Simulation summary

hexagonal La2O3 (space group P-3m1), Cr on La's site, charge -1, spin 2, about C1 symmetry, nucleus: La with 7 O at 2.34 to 2.80 Å, 4.03 Å from the atom with the most spin; HSE06 (remark: hardly checked against measurements for such a metal; the isotropic part lacks core polarization); ¹³⁹La isotropic hyperfine coupling constant: 1.68 MHz; lanthanum-139 axial hyperfine parameter b (with A∥ = a + 2b): 0.26 MHz
alpha-Al2O3 (space group R-3c), La on Al's site next to a vacancy of O, charge -1, spin 1/2, about C1 symmetry, nucleus: La with 9 O at 2.21 to 3.03 Å, part of the defect and with the most spin; DD-PBE0 on HSE06 geometries (remark: hardly checked against measurements for such a metal; the orbital term is left out, and may be large; the isotropic part lacks core polarization); ¹³⁹La isotropic hyperfine coupling constant: -26.7 MHz; lanthanum-139 axial hyperfine parameter b (with A∥ = a + 2b): 26.9 MHz
monoclinic HfO2 (space group P21/c), La on Hf's site next to Sn on Hf's site, charge 0, spin 1/2, about C1 symmetry, nucleus: La with 7 O at 2.23 to 2.48 Å, part of the defect, 4.45 Å from the atom with the most spin; DD-PBE0 on HSE06 geometries (remark: the isotropic part lacks core polarization); ¹³⁹La isotropic hyperfine coupling constant: 87.4 MHz; lanthanum-139 axial hyperfine parameter b (with A∥ = a + 2b): 24.5 MHz